Computed values

With r2SCAN meta-GGA, we obtain for the Se_{Br} defect in a sheet of CaOBr (1 in every 8 substituted) (remark: doubtful) an electron affinity of 6.52 eV.
With optB88-vdW, we obtain for the (100) surface of Ba4PI5 (C2/m) (10.1 Å film) an electron affinity of 2.69 eV.